Computed values

crystal & symmetry & system & theory & result \\
\hline
low quartz (SiO$_2$) & - & complex formed by substitutional boron on the silicon site and substitutional zirconium on the silicon site & DFT (r2SCAN) & (0/-1) acceptor level above the valence band 1.32 eV \\
InAlO$_3$ & P6$_3$/mmc & substitutional fluorine on the oxygen site, Wyckoff position 4f (1/3, 2/3, 0.09) & hybrid DFT (HSE06) & (+1/0) donor level above the valence band 4.01 eV; (+1/0) donor level below the conduction band 0.04 eV \\